Formula & System & Theory & Remark & ¹¹⁵In quadrupolar coupling constant C_Q [MHz] \\
\hline
amorphous InGaZnO$_4$ with a low mass density of 4.75 g cm⁻³ & In atom (bonded to 6 O at 2.12 to 2.41 Å), melt-quench model no. 5, without defects & r2SCAN with semicore states & such values missed their lab check, which had only other elements; a learned potential made the glass & 141 \\